K(HNO₃)₂(NO₃) (P1), NM calculation | r²SCAN+rVV10 | calculated density 2.00 g/cm3 | cohesive energy per atom 3.73 eV per atom
2H-WS₂ (P6₃/mmc) | r²SCAN+rVV10 | E_f -0.92 eV per atom; vs observed: formation enthalpy -259.4 kJ/mol (C7, 298.15 K)
NaSbSe₂ (R3̄m) | r²SCAN+rVV10 | E_f -0.73 eV per atom
CsMo₃Se₃(112̄0) surface (P6₃/m) | r²SCAN+rVV10 | electron work function 3.64 eV
CaO₂ (I4/mcm) | r²SCAN+rVV10 | E_f -2.12 eV per atom; vs observed: CaO2 (I4/mmm): formation enthalpy -652.7 kJ/mol (298 K)
β-Nb₂N (P3̄1m) | r2SCAN meta-GGA | G-modulus 135 GPa | Young modulus 348 GPa
Ba2AlNbO6 (P63mc) | r2SCAN meta-GGA | E_f -3.22 eV per atom
HgBeO₂ (I4̄2d) | r²SCAN+rVV10 | calculated minimum direct energy gap 0.75 eV